Computed values

r2SCAN+rVV10 gives single Pb atom on suspended 1H-MoS<sub>2</sub> monolayer with a 21.8° 5-7 tilt grain boundary having Mo-Mo bonds (at the site where it adsorbs) a QTAIM charge of Pb of 0.89 e, a Hirshfeld atomic spin moment, Pb of 0.01 μB, a total magnetisation of 0.0 μB, a shortest Pb-S distance of 2.84 Å and a shortest Pb-Mo distance of 3.07 Å.